1. adsorbed Co monomer on Ru(0001) with a quarter monolayer of Co alloyed into the top layer: DFT-PBEsol (remark: not checked against measurements; the added element's arrangement is assumed) Ed (hopping, easiest direction) 0.411 eV
2. a single P adatom on Cu(111): DFT-PBEsol (remark: the same calculation in r2SCAN+rVV10 missed its lab check on barriers) Ed (hopping, easiest direction) 0.073 eV
3. a single Mo adatom on Mo(110) with In in a quarter of its top layer: r2SCAN+rVV10 (remark: not checked against measurements; the added element's arrangement is assumed) Ed (hopping, easiest direction) 1.692 eV, exchange diffusion barrier with a surface atom 2.243 eV